{"formula": "amorphous form of InGaZnO₄", "case": "O atom (neighbours Ga at 1.91 Å (which has 4 O), Ga at 1.94 Å (4 O), In at 2.20 Å (5 O), Zn at 2.24 Å (4 O); 3.59 Å from the defect) at an O vacancy (charge 0; the missing O was bonded to 1 In, 1 Ga and 2 Zn; nearest metals Ga at 1.7 Å, Zn at 1.8 Å, Zn at 2.3 Å, In at 2.4 Å and Zn at 3.2 Å)", "xc": "HSE06 ΔSCF on r²SCAN geometries", "remark": "not checked against measurements; a learned potential made the glass", "O 1s XPS binding energy shift vs. the mean over O atoms in the defect-free film [eV]": 0.92}